compound & space group & case & theory & remark & result \\
\hline
IGZO & P2/m & point defect N_O, Ga and Zn ordered in rows, charge +1, spin 1, on the O site with 2 Ga and 2 Zn at a mean 1.99 Å, about Cs symmetry & r2SCAN on HSE06 geometries & this charge is never the stable one & net spin on all the Ga atoms -0.01 electrons; net spin on all the In atoms 0.00 electrons; net spin on all the N atoms 1.38 electrons; net spin on all the O atoms 0.51 electrons; net spin on all the Zn atoms 0.13 electrons \\
wurtzite gallium nitride & P63mc & point defect Na_Ga, charge +1, spin 3/2, about C3v symmetry & PBEsol on HSE06 geometries & - & net spin on all the Ga atoms 0.00 electrons; net spin on all the N atoms 2.94 electrons; net spin on all the Na atoms 0.05 electrons \\